Computed values

When Y2Re2CSi2 (C2/m) (at p = 3 GPa) is calculated with vdW-DF3-opt2, the density of states within about 0.2 eV of the Fermi level is 0.543 states/eV per atom.
We ran DFT-r2SCAN on Ni3Ag2In (C2) (at 5 GPa) and found that its density of states within about 0.2 eV of the Fermi level is 0.735 states/eV per atom.